Computed values

SnAl2O5 (#55), temperature: 300, grain: 20
functional: DFT (r2SCAN)
κL along the highest-κ direction at room temperature (r2SCAN, BTE): 32.92 W/(m·K)
Tr(κL)/3 of the isotopically pure material at room temperature (BTE, r2SCAN functional): 20.15 W/(m·K)
relative weight of four-phonon processes in the scattering of heat-conducting phonons at room temperature (r2SCAN Boltzmann transport): 18.0 %
Λ at κ_cum/κL = 0.5 (r2SCAN phonon BTE, 300 K): 73.4 nm
BTE-calculated LTC along the a axis at room temperature using r2SCAN: 12.81 W/(m·K)
lattice contribution to the thermal conductivity along b at room temperature (Boltzmann transport, r2SCAN meta-GGA): 13.98 W/(m·K)

Be3SeS2 (#44)
functional: DFT (r2SCAN)
κL along the highest-κ direction at room temperature (r2SCAN, BTE): 78.28 W/(m·K)

BiGa3InNa3KSb15 (#6)
functional: r2SCAN+rVV10
κL along the highest-κ direction at room temperature (r2SCAN, BTE): 1.28 W/(m·K)

Zn2SiO4 (zinc silicate) (#122), temperature: 300
functional: DFT (r2SCAN)
κL along the highest-κ direction at room temperature (r2SCAN, BTE): 11.00 W/(m·K)
Tr(κL)/3 of the isotopically pure material at room temperature (BTE, r2SCAN functional): 10.72 W/(m·K)
relative weight of four-phonon processes in the scattering of heat-conducting phonons at room temperature (r2SCAN Boltzmann transport): 6.7 %
Λ at κ_cum/κL = 0.5 (r2SCAN phonon BTE, 300 K): 78.8 nm
BTE-calculated LTC along the a axis at room temperature using r2SCAN: 10.19 W/(m·K)
lattice contribution to the thermal conductivity along b at room temperature (Boltzmann transport, r2SCAN meta-GGA): 10.19 W/(m·K)

In4RaSe7 (#7), temperature: 300
functional: DFT (r2SCAN)
κL along the highest-κ direction at room temperature (r2SCAN, BTE): 0.32 W/(m·K)
Tr(κL)/3 of the isotopically pure material at room temperature (BTE, r2SCAN functional): 0.27 W/(m·K)
relative weight of four-phonon processes in the scattering of heat-conducting phonons at room temperature (r2SCAN Boltzmann transport): 20.8 %
Λ at κ_cum/κL = 0.5 (r2SCAN phonon BTE, 300 K): 2.5 nm
BTE-calculated LTC along the a axis at room temperature using r2SCAN: 0.32 W/(m·K)
lattice contribution to the thermal conductivity along b at room temperature (Boltzmann transport, r2SCAN meta-GGA): 0.22 W/(m·K)

ScYTe2SeS (#1), temperature: 300
functional: DFT (r2SCAN)
κL along the highest-κ direction at room temperature (r2SCAN, BTE): 1.67 W/(m·K)
Tr(κL)/3 of the isotopically pure material at room temperature (BTE, r2SCAN functional): 1.36 W/(m·K)
relative weight of four-phonon processes in the scattering of heat-conducting phonons at room temperature (r2SCAN Boltzmann transport): 6.4 %
Λ at κ_cum/κL = 0.5 (r2SCAN phonon BTE, 300 K): 12.1 nm
BTE-calculated LTC along the a axis at room temperature using r2SCAN: 1.53 W/(m·K)
lattice contribution to the thermal conductivity along b at room temperature (Boltzmann transport, r2SCAN meta-GGA): 1.54 W/(m·K)

Si2TeS (P21), temperature: 300
functional: r2SCAN+rVV10
κL along the highest-κ direction at room temperature (r2SCAN, BTE): 13.38 W/(m·K)
Tr(κL)/3 of the isotopically pure material at room temperature (BTE, r2SCAN functional): 8.26 W/(m·K)
relative weight of four-phonon processes in the scattering of heat-conducting phonons at room temperature (r2SCAN Boltzmann transport): 14.7 %
Λ at κ_cum/κL = 0.5 (r2SCAN phonon BTE, 300 K): 23.8 nm
BTE-calculated LTC along the a axis at room temperature using r2SCAN: 9.70 W/(m·K)
lattice contribution to the thermal conductivity along b at room temperature (Boltzmann transport, r2SCAN meta-GGA): 13.38 W/(m·K)

AuAgAs2Te2 (#9), temperature: 300
functional: r2SCAN+rVV10
κL along the highest-κ direction at room temperature (r2SCAN, BTE): 2.36 W/(m·K)
Tr(κL)/3 of the isotopically pure material at room temperature (BTE, r2SCAN functional): 1.84 W/(m·K)
relative weight of four-phonon processes in the scattering of heat-conducting phonons at room temperature (r2SCAN Boltzmann transport): 13.9 %
Λ at κ_cum/κL = 0.5 (r2SCAN phonon BTE, 300 K): 39.0 nm
BTE-calculated LTC along the a axis at room temperature using r2SCAN: 2.36 W/(m·K)
lattice contribution to the thermal conductivity along b at room temperature (Boltzmann transport, r2SCAN meta-GGA): 1.21 W/(m·K)

CdAcPO (#166)
functional: DFT (r2SCAN)
κL along the highest-κ direction at room temperature (r2SCAN, BTE): 6.34 W/(m·K)

Al2TlRbO4 (#146)
functional: DFT (r2SCAN)
κL along the highest-κ direction at room temperature (r2SCAN, BTE): 3.86 W/(m·K)

ZnBe2Se3 (Imm2), temperature: 300, grain: 20
functional: r2SCAN+rVV10
κL along the highest-κ direction at room temperature (r2SCAN, BTE): 29.99 W/(m·K)
Tr(κL)/3 of the isotopically pure material at room temperature (BTE, r2SCAN functional): 27.60 W/(m·K)
relative weight of four-phonon processes in the scattering of heat-conducting phonons at room temperature (r2SCAN Boltzmann transport): 6.6 %
Λ at κ_cum/κL = 0.5 (r2SCAN phonon BTE, 300 K): 173.8 nm
BTE-calculated LTC along the a axis at room temperature using r2SCAN: 29.99 W/(m·K)
lattice contribution to the thermal conductivity along b at room temperature (Boltzmann transport, r2SCAN meta-GGA): 21.04 W/(m·K)

AlGaTeO6 (#102), temperature: 300
functional: DFT (r2SCAN)
κL along the highest-κ direction at room temperature (r2SCAN, BTE): 25.44 W/(m·K)
Tr(κL)/3 of the isotopically pure material at room temperature (BTE, r2SCAN functional): 24.22 W/(m·K)
relative weight of four-phonon processes in the scattering of heat-conducting phonons at room temperature (r2SCAN Boltzmann transport): 2.3 %
Λ at κ_cum/κL = 0.5 (r2SCAN phonon BTE, 300 K): 86.1 nm
BTE-calculated LTC along the a axis at room temperature using r2SCAN: 22.81 W/(m·K)
lattice contribution to the thermal conductivity along b at room temperature (Boltzmann transport, r2SCAN meta-GGA): 22.81 W/(m·K)

Hf2YbNdSi8C3N11 (#1), temperature: 300
functional: DFT (r2SCAN)
κL along the highest-κ direction at room temperature (r2SCAN, BTE): 2.36 W/(m·K)
Tr(κL)/3 of the isotopically pure material at room temperature (BTE, r2SCAN functional): 2.24 W/(m·K)
relative weight of four-phonon processes in the scattering of heat-conducting phonons at room temperature (r2SCAN Boltzmann transport): 9.9 %
Λ at κ_cum/κL = 0.5 (r2SCAN phonon BTE, 300 K): 2.7 nm
BTE-calculated LTC along the a axis at room temperature using r2SCAN: 2.36 W/(m·K)
lattice contribution to the thermal conductivity along b at room temperature (Boltzmann transport, r2SCAN meta-GGA): 2.34 W/(m·K)

Ni3MgO7 (#2)
functional: DFT (r2SCAN)
κL along the highest-κ direction at room temperature (r2SCAN, BTE): 37.45 W/(m·K)

Cu2SmLaO4 (#166), temperature: 300
functional: DFT (r2SCAN)
κL along the highest-κ direction at room temperature (r2SCAN, BTE): 10.97 W/(m·K)
Tr(κL)/3 of the isotopically pure material at room temperature (BTE, r2SCAN functional): 8.61 W/(m·K)
relative weight of four-phonon processes in the scattering of heat-conducting phonons at room temperature (r2SCAN Boltzmann transport): 15.4 %
Λ at κ_cum/κL = 0.5 (r2SCAN phonon BTE, 300 K): 95.3 nm
BTE-calculated LTC along the a axis at room temperature using r2SCAN: 7.31 W/(m·K)
lattice contribution to the thermal conductivity along b at room temperature (Boltzmann transport, r2SCAN meta-GGA): 7.31 W/(m·K)

PtSiS (P213), temperature: 300
functional: r2SCAN+rVV10
κL along the highest-κ direction at room temperature (r2SCAN, BTE): 44.53 W/(m·K)
Tr(κL)/3 of the isotopically pure material at room temperature (BTE, r2SCAN functional): 45.73 W/(m·K)
relative weight of four-phonon processes in the scattering of heat-conducting phonons at room temperature (r2SCAN Boltzmann transport): 3.8 %
Λ at κ_cum/κL = 0.5 (r2SCAN phonon BTE, 300 K): 267.7 nm
BTE-calculated LTC along the a axis at room temperature using r2SCAN: 44.53 W/(m·K)
lattice contribution to the thermal conductivity along b at room temperature (Boltzmann transport, r2SCAN meta-GGA): 44.53 W/(m·K)